First-principles data

Q: What does PBE give for the (100) surface of SbVO4 in I-4m2 (3.9 Å film)?
A: The E_vac − E_CBM is 4.34 eV.

Task: estimate the PBEsol result for W2CrMoO12 in Pmm2, #25.
Answer: mass density 5.391 g/cc, average nearest-neighbour interatomic distance 1.780 Å, a 3.712 Å, unit-cell edge length b 7.362 Å, unit-cell parameter c 7.975 Å and mean bond length at the Mo site for 5-fold coordination 1.842 Å

Task: estimate the PBE result for Sn3SiGe2O12 in P2 (remark: doubtful).
Answer: m_h* (harmonic average over directions) 7.274 m₀

Task: estimate the PW91 result for the (110) facet of half-Heusler HfNiSi (8.1 Å thick) (remark: doubtful: it includes the strain energy of another functional's geometry).
Answer: specific surface energy 2.45 J/m^2